Relaxed structures from a DFT study of interstitial B at the threading edge (a-type) dislocation in SiC (P63mc)

They can include metastable forms and reference structures, such as a clean host or a free molecule. Learned potentials proposed many of the starting structures, and made any amorphous part.

The defect in the perfect supercell (BC240Si240, charge -1), relaxed in r2SCAN:
481
Lattice="15.3883 -15.992 0 15.3883 15.992 0 0 0 10.0766" pbc="T T T"
Si 20 -8.003 0
Si 24.56 -5.43 0.013
Si 6.155 -5.33 0
Si 18.466 -5.33 0
Si 21.535 -5.341 0.002
Si 4.607 -2.669 -0.001
Si 7.689 -2.666 -0.001
Si 10.77 -2.665 -0.001
Si 13.851 -2.665 -0.001
Si 16.933 -2.666 -0.001
Si 20.014 -2.669 -0.001
Si 9.229 -0.004 -0.001
Si 12.311 -0.004 0
Si 15.392 -0.004 -0.001
Si 7.688 2.655 0
Si 10.77 2.656 0
Si 13.851 2.656 0
Si 16.933 2.655 0
Si 6.145 5.311 0
Si 9.228 5.313 0.001
Si 12.311 5.314 0.002
Si 15.394 5.313 0.001
Si 18.476 5.311 0.001
Si 7.674 7.954 0.003
Si 10.767 7.968 0.002
Si 13.855 7.968 0.002
Si 16.948 7.954 0.004
Si 20.009 7.989 0
Si 15.451 10.561 0.013
Si 18.475 10.651 0.002
Si 26.11 -2.881 0.051
Si 27.696 0.27 0.1
Si 13.901 13.11 0.051
C 15.384 -15.988 1.875
C 13.857 -13.295 1.877
C 16.923 -13.325 1.884
C 18.463 -10.663 1.887
C 12.311 -10.642 1.884
C 15.392 -10.645 1.885
C 7.693 -7.989 1.887
C 10.771 -7.985 1.886
C 13.851 -7.985 1.886
C 16.928 -7.989 1.887
C 20.001 -8.002 1.889
C 24.602 -5.359 1.902
C 6.156 -5.33 1.889
C 9.232 -5.326 1.888
C 12.311 -5.324 1.887
C 15.389 -5.326 1.888
C 18.466 -5.33 1.889
C 21.539 -5.34 1.891
C 4.613 -2.669 1.888
C 7.691 -2.665 1.888
C 10.771 -2.664 1.888
C 13.851 -2.664 1.888
C 16.93 -2.666 1.888
C 20.008 -2.668 1.888
C 23.084 -2.673 1.885
C 26.151 -2.682 1.909
C 3.07 -0.004 1.886
C 6.149 -0.004 1.888
C 9.23 -0.003 1.888
C 12.311 -0.003 1.889
C 15.392 -0.003 1.888
C 18.472 -0.004 1.888
C 21.551 -0.004 1.886
C 24.626 0.004 1.875
C 4.61 2.659 1.888
C 7.689 2.658 1.889
C 10.77 2.658 1.889
C 13.851 2.658 1.889
C 16.932 2.658 1.889
C 20.012 2.659 1.888
C 23.086 2.667 1.884
C 26.153 2.698 1.878
C 6.148 5.319 1.89
C 9.229 5.319 1.891
C 12.311 5.32 1.891
C 15.393 5.319 1.891
C 18.473 5.319 1.89
C 21.547 5.329 1.887
C 24.617 5.347 1.885
C 7.684 7.977 1.893
C 10.768 7.98 1.893
C 13.854 7.98 1.893
C 16.938 7.977 1.894
C 20.009 7.991 1.889
C 12.311 10.643 1.89
C 15.408 10.633 1.902
C 18.471 10.652 1.892
C 13.859 13.31 1.909
C 16.926 13.319 1.886
C 27.699 0.07 1.951
Si 15.38 -14.211 2.512
Si 13.853 -11.529 2.516
Si 16.923 -11.548 2.516
Si 9.231 -8.874 2.518
Si 12.311 -8.871 2.517
Si 15.39 -8.874 2.518
Si 18.463 -8.886 2.519
Si 21.537 -8.896 2.523
Si 7.693 -6.215 2.519
Si 10.771 -6.212 2.518
Si 13.85 -6.212 2.518
Si 16.928 -6.215 2.519
Si 20.003 -6.224 2.521
Si 23.073 -6.237 2.533
Si 6.151 -3.554 2.519
Si 9.23 -3.551 2.519
Si 15.391 -3.551 2.519
Si 18.47 -3.554 2.519
Si 21.547 -3.56 2.52
Si 24.611 -3.573 2.53
Si 12.311 -3.55 2.519
Si 1.527 -0.894 2.515
Si 4.608 -0.892 2.518
Si 7.689 -0.89 2.519
Si 10.77 -0.888 2.519
Si 13.851 -0.888 2.519
Si 16.933 -0.89 2.519
Si 20.014 -0.892 2.518
Si 23.094 -0.894 2.515
Si 26.162 -0.884 2.502
Si 29.236 -0.884 2.502
Si 3.069 1.772 2.517
Si 6.149 1.772 2.519
Si 9.229 1.773 2.52
Si 12.311 1.774 2.52
Si 15.392 1.773 2.52
Si 18.473 1.772 2.519
Si 21.552 1.772 2.517
Si 24.63 1.782 2.512
Si 27.699 1.839 2.534
Si 4.61 4.435 2.519
Si 7.689 4.435 2.521
Si 10.77 4.436 2.521
Si 13.851 4.436 2.521
Si 16.932 4.435 2.521
Si 20.012 4.435 2.52
Si 23.087 4.444 2.516
Si 26.157 4.464 2.516
Si 9.229 7.097 2.523
Si 12.311 7.099 2.523
Si 15.393 7.097 2.523
Si 18.473 7.096 2.523
Si 21.547 7.106 2.519
Si 10.77 9.761 2.524
Si 13.852 9.761 2.524
Si 16.938 9.755 2.533
Si 20.007 9.768 2.522
Si 12.311 12.422 2.514
Si 15.399 12.419 2.53
Si 18.463 12.432 2.52
C 15.38 -14.209 4.409
C 13.852 -11.525 4.408
C 16.923 -11.547 4.411
C 9.232 -8.872 4.412
C 12.311 -8.868 4.411
C 15.389 -8.872 4.412
C 18.462 -8.885 4.414
C 21.537 -8.894 4.416
C 7.694 -6.214 4.414
C 10.771 -6.21 4.412
C 13.85 -6.21 4.412
C 16.927 -6.214 4.413
C 20.002 -6.223 4.416
C 23.075 -6.233 4.422
C 6.153 -3.553 4.414
C 18.468 -3.554 4.414
C 21.545 -3.559 4.415
C 24.612 -3.568 4.411
C 9.231 -3.55 4.413
C 12.311 -3.549 4.413
C 15.39 -3.55 4.413
C 1.531 -0.892 4.412
C 4.61 -0.891 4.413
C 7.69 -0.889 4.414
C 10.771 -0.888 4.414
C 13.851 -0.888 4.414
C 16.931 -0.889 4.414
C 20.011 -0.891 4.413
C 23.09 -0.892 4.412
C 26.161 -0.883 4.387
C 29.237 -0.883 4.386
C 3.07 1.774 4.412
C 6.15 1.773 4.414
C 9.23 1.774 4.415
C 12.311 1.774 4.415
C 15.391 1.774 4.415
C 18.471 1.773 4.414
C 21.551 1.774 4.412
C 24.629 1.783 4.409
C 27.699 1.842 4.391
C 4.61 4.437 4.414
C 7.69 4.436 4.415
C 10.77 4.436 4.416
C 13.851 4.436 4.416
C 16.932 4.436 4.415
C 20.011 4.437 4.414
C 23.087 4.445 4.411
C 26.157 4.467 4.408
C 9.23 7.099 4.418
C 12.311 7.1 4.418
C 15.392 7.099 4.418
C 18.473 7.098 4.417
C 21.547 7.107 4.414
C 10.771 9.765 4.42
C 13.85 9.765 4.42
C 16.935 9.759 4.422
C 20.008 9.769 4.416
C 12.311 12.431 4.409
C 15.398 12.424 4.412
C 18.465 12.433 4.415
Si 13.847 -13.303 5.035
Si 16.919 -13.327 5.035
Si 18.461 -10.663 5.037
Si 12.311 -10.646 5.033
Si 15.389 -10.649 5.035
Si 7.694 -7.99 5.037
Si 10.771 -7.986 5.036
Si 13.85 -7.986 5.036
Si 16.928 -7.991 5.037
Si 20.002 -8 5.039
Si 6.154 -5.33 5.038
Si 9.232 -5.326 5.037
Si 12.311 -5.325 5.037
Si 15.39 -5.326 5.037
Si 18.468 -5.33 5.038
Si 21.544 -5.337 5.042
Si 24.62 -5.34 5.048
Si 4.61 -2.668 5.039
Si 7.69 -2.665 5.038
Si 10.77 -2.663 5.037
Si 13.851 -2.663 5.037
Si 16.931 -2.665 5.038
Si 20.011 -2.668 5.038
Si 23.088 -2.671 5.042
Si 26.154 -2.667 5.018
Si 3.067 -0.004 5.036
Si 6.148 -0.003 5.037
Si 9.229 -0.001 5.038
Si 12.311 -0.001 5.038
Si 15.392 -0.001 5.038
Si 18.473 -0.003 5.037
Si 21.555 -0.004 5.036
Si 24.636 -0.001 5.034
Si 27.699 0.048 4.967
Si 30.762 -0.001 5.034
Si 4.608 2.66 5.037
Si 7.689 2.661 5.038
Si 10.77 2.662 5.039
Si 13.851 2.662 5.039
Si 16.932 2.661 5.038
Si 20.013 2.66 5.037
Si 23.091 2.665 5.035
Si 26.162 2.689 5.034
Si 6.149 5.323 5.039
Si 9.23 5.325 5.04
Si 12.311 5.326 5.041
Si 15.391 5.325 5.04
Si 18.472 5.323 5.039
Si 21.548 5.329 5.037
Si 24.621 5.343 5.035
Si 7.689 7.986 5.043
Si 10.771 7.992 5.044
Si 13.85 7.992 5.044
Si 16.933 7.986 5.043
Si 20.008 7.992 5.039
Si 15.39 10.652 5.049
Si 18.466 10.655 5.042
Si 13.855 13.326 5.019
Si 16.921 13.321 5.042
Si 12.311 10.662 5.053
C 27.7 0.076 6.792
C 13.853 -13.299 6.919
C 16.923 -13.325 6.923
C 18.463 -10.662 6.926
C 12.311 -10.642 6.921
C 15.391 -10.646 6.922
C 7.693 -7.989 6.925
C 10.771 -7.985 6.924
C 13.85 -7.985 6.924
C 16.928 -7.989 6.925
C 20.002 -8.001 6.927
C 6.155 -5.33 6.927
C 9.232 -5.325 6.926
C 12.311 -5.324 6.925
C 15.389 -5.326 6.926
C 18.467 -5.33 6.927
C 21.542 -5.337 6.929
C 24.623 -5.34 6.929
C 4.613 -2.668 6.927
C 7.691 -2.665 6.926
C 10.771 -2.664 6.926
C 13.851 -2.664 6.926
C 16.93 -2.665 6.926
C 20.009 -2.668 6.927
C 23.086 -2.67 6.931
C 26.14 -2.666 6.883
C 3.07 -0.003 6.925
C 6.15 -0.003 6.926
C 9.23 -0.003 6.927
C 12.311 -0.002 6.927
C 15.391 -0.003 6.927
C 18.472 -0.004 6.926
C 21.552 -0.003 6.925
C 24.632 0.004 6.927
C 30.767 0.004 6.927
C 4.611 2.66 6.925
C 7.69 2.659 6.927
C 10.77 2.659 6.928
C 13.851 2.659 6.928
C 16.931 2.659 6.927
C 20.011 2.66 6.925
C 23.087 2.668 6.924
C 26.157 2.693 6.918
C 6.15 5.321 6.927
C 9.23 5.321 6.929
C 12.311 5.321 6.929
C 15.392 5.321 6.929
C 18.472 5.321 6.927
C 21.547 5.33 6.926
C 24.619 5.346 6.922
C 7.688 7.982 6.928
C 10.77 7.985 6.932
C 13.851 7.985 6.932
C 16.933 7.982 6.928
C 20.008 7.991 6.928
C 12.311 10.655 6.942
C 15.387 10.652 6.929
C 18.468 10.655 6.929
C 13.868 13.327 6.884
C 16.924 13.322 6.931
Si 27.697 -1.745 7.423
Si 12.31 -12.421 7.548
Si 26.184 0.903 7.531
Si 29.214 0.903 7.53
Si 15.389 -12.424 7.552
Si 18.46 -12.441 7.555
Si 10.77 -9.761 7.554
Si 13.851 -9.762 7.554
Si 16.928 -9.766 7.555
Si 20.002 -9.778 7.558
Si 9.231 -7.102 7.556
Si 12.311 -7.1 7.556
Si 15.39 -7.102 7.556
Si 18.468 -7.106 7.558
Si 21.543 -7.115 7.559
Si 23.09 -4.453 7.559
Si 4.613 -4.445 7.559
Si 7.691 -4.441 7.557
Si 10.771 -4.439 7.557
Si 13.851 -4.439 7.557
Si 16.93 -4.441 7.557
Si 20.009 -4.445 7.558
Si 26.176 -4.432 7.59
Si 3.067 -1.782 7.557
Si 6.149 -1.78 7.557
Si 9.23 -1.778 7.557
Si 12.311 -1.778 7.557
Si 15.392 -1.778 7.557
Si 18.473 -1.78 7.557
Si 21.554 -1.782 7.557
Si 24.643 -1.782 7.552
Si 1.525 0.886 7.554
Si 4.607 0.882 7.556
Si 7.688 0.883 7.558
Si 10.77 0.884 7.558
Si 13.851 0.884 7.558
Si 16.933 0.883 7.558
Si 20.015 0.883 7.556
Si 23.096 0.886 7.554
Si 6.149 3.545 7.558
Si 9.23 3.546 7.559
Si 12.311 3.547 7.559
Si 15.392 3.546 7.559
Si 18.473 3.545 7.558
Si 21.549 3.551 7.556
Si 24.621 3.568 7.552
Si 7.689 6.207 7.56
Si 10.77 6.21 7.561
Si 13.851 6.21 7.561
Si 16.933 6.207 7.56
Si 20.008 6.214 7.558
Si 23.081 6.226 7.556
Si 9.228 8.875 7.562
Si 12.311 8.878 7.568
Si 15.393 8.875 7.562
Si 18.467 8.877 7.559
Si 21.542 8.886 7.558
Si 16.919 11.539 7.559
Si 13.833 11.561 7.591
Si 15.367 14.209 7.553
C 27.7 -2.747 9.329
B 27.691 -1.319 9.271
C 12.31 -12.406 9.445
C 15.407 -12.4 9.445
C 10.768 -9.756 9.449
C 13.853 -9.756 9.449
C 16.934 -9.759 9.45
C 1.526 0.88 9.448
C 23.094 0.88 9.448
C 26.125 0.981 9.44
C 29.27 0.977 9.439
C 24.602 3.594 9.445
C 23.075 6.234 9.45
C 18.463 -12.443 9.45
C 20.001 -9.781 9.452
C 9.231 -7.1 9.451
C 12.311 -7.099 9.45
C 15.39 -7.1 9.451
C 18.467 -7.105 9.452
C 21.537 -7.122 9.455
C 26.057 -4.63 9.464
C 23.068 -4.465 9.456
C 4.621 -4.446 9.453
C 7.694 -4.441 9.452
C 10.771 -4.439 9.451
C 13.85 -4.44 9.451
C 16.928 -4.441 9.452
C 20.001 -4.446 9.453
C 3.066 -1.785 9.452
C 6.149 -1.781 9.452
C 9.23 -1.78 9.452
C 12.311 -1.779 9.452
C 15.391 -1.78 9.452
C 18.472 -1.781 9.452
C 21.555 -1.785 9.451
C 24.664 -1.809 9.453
C 4.607 0.88 9.451
C 7.689 0.88 9.452
C 10.77 0.88 9.453
C 13.851 0.88 9.453
C 16.933 0.88 9.452
C 20.014 0.88 9.451
C 6.147 3.538 9.452
C 9.229 3.538 9.454
C 12.311 3.538 9.454
C 15.393 3.538 9.454
C 18.474 3.538 9.452
C 21.547 3.55 9.45
C 7.679 6.185 9.454
C 10.768 6.191 9.455
C 13.853 6.191 9.456
C 16.942 6.185 9.454
C 20.009 6.212 9.453
C 9.199 8.807 9.456
C 12.311 8.837 9.459
C 15.423 8.806 9.456
C 18.473 8.87 9.455
C 21.543 8.887 9.452
C 13.954 11.361 9.465
C 16.943 11.527 9.456
C 15.346 14.181 9.454
Si 13.871 -13.269 10.066
Si 16.92 -13.329 10.071
Si 18.462 -10.664 10.074
Si 12.311 -10.64 10.071
Si 15.397 -10.639 10.073
Si 7.691 -7.987 10.075
Si 10.771 -7.985 10.074
Si 13.851 -7.985 10.074
Si 16.93 -7.988 10.075
Si 9.232 -5.326 10.075
Si 12.311 -5.325 10.075
Si 15.39 -5.326 10.075
Si 23.099 -2.68 10.072
Si 3.063 -0.007 10.073
Si 6.147 -0.005 10.075
Si 18.474 -0.005 10.075
Si 21.557 -0.007 10.073
Si 24.648 -0.008 10.066
Si 30.748 -0.01 10.066
Si 4.608 2.655 10.075
Si 20.013 2.655 10.075
Si 23.089 2.664 10.071
Si 26.137 2.726 10.066
Si 21.547 5.328 10.075
Si 24.612 5.354 10.073
Si 12.311 10.625 10.073
Si 16.912 13.312 10.072
